DFT results

Compound & Space group & System & Functional & Remark & Result \\
\hline
Ba2VRuO6 & P4/mmm & +3.6% shear strain between [100] and [001] & HSE & doubtful & largest local spin magnetic moment μ_spin 1.506 μ_B \\
MoOS & F4̄3m & +5.4% shear strain between [001] and [110] & SCAN & - & largest local spin magnetic moment μ_spin 1.774 μ_B \\
Cr₂TiSr₃O₉ & P3̄m1 & - & PBE+U & - & largest local spin magnetic moment μ_spin 2.840 μ_B \\
ScMn3Ga7 & C2 & - & GGA-PBE & - & largest local spin magnetic moment μ_spin 2.730 μ_B \\
VLaKO₄ & Pbcm & - & PBE+U & - & largest local spin magnetic moment μ_spin 0.990 μ_B \\
CoScP & Pnma & - & GGA-PBE & - & largest local spin magnetic moment μ_spin 0.010 μ_B \\
CuRb₂Cl₄ & Cmce & +2% biaxial strain in the (001) plane & GGA-PBEsol & - & largest local spin magnetic moment μ_spin 0.497 μ_B; total energy per atom referenced to zero strain 2.125 meV/atom; average in-plane stress (σ_xx + σ_yy)/2 (tensile > 0) 0.667 GPa \\
TiPO₃ & - & ultrathin sheet & HSE & - & largest local spin magnetic moment μ_spin 0.720 μ_B \\
NaCoZr2F11 & C2/m & +2% uniaxial strain along [010], other dimensions held & GGA-PBEsol & - & largest local spin magnetic moment μ_spin 2.563 μ_B; applied uniaxial stress (σ > 0 for tension) 2.609 GPa \\
CaFeNbO5 & Cc & - & r²SCAN & - & largest local spin magnetic moment μ_spin 3.990 μ_B \\
MnLi₂OF₃ & C2/m & - & PBE+U & - & largest local spin magnetic moment μ_spin 3.900 μ_B \\
EuFe4Pt4Al4 & I4/mmm & - & PBE+U & - & largest local spin magnetic moment μ_spin 6.670 μ_B \\
Cr₂ZnO₄ & I4₁/amd & - & revPBE & - & largest local spin magnetic moment μ_spin 2.376 μ_B \\
RuCoBa₃O₆ & C2/c & - & PBE+U & - & largest local spin magnetic moment μ_spin 2.690 μ_B \\
CrHfO₂ & P321 & - & GGA-PBEsol & doubtful & largest local spin magnetic moment μ_spin 2.654 μ_B \\
AlFeBi₂O₆ & C2/m & - & SCAN & doubtful & largest local spin magnetic moment μ_spin 3.962 μ_B \\